DFT results

r2SCAN+rVV10 gives a vanadium atom occupying a molybdenum lattice site in α-molybdenum ditelluride a shortest V–Te bond length, q = 0 of 2.67 angstrom and a Δr(V) from the lattice site, q = 0 of 0.06 angstrom.